Formula; Case; Functional; Remark; Transition level above valence band of amorphous InGaZnO4 (+4/+3) [eV]
an O vacancy with added S near the interface of amorphous SiO2 on amorphous InGaZnO4; 0.8 Å into the amorphous InGaZnO4 from interface 1; TASK; "one site in one model; a metastable level in HSE06; the glass itself may hold the carrier; includes a wider rearrangement of the stack; an unsure charge correction; the same calculation in HSE06 missed its lab check"; 0.87